Calculated properties

1. wurtzite GaN, As_N-B_Ga associate, Cs geometry, charge q = +1: PBEsol at r2SCAN's lattice ⟨d(B–N)⟩ over 3 N neighbors of the defect B 1.583 Å
2. wurtzite AlN (P6_3mc, hexagonal), B_Al-S_N associate, Cs geometry, charge q = -1: RPBE at r2SCAN's lattice average B–N bond length (3 bonds of the defect B, 72-site supercell, single k-point) 1.673 Å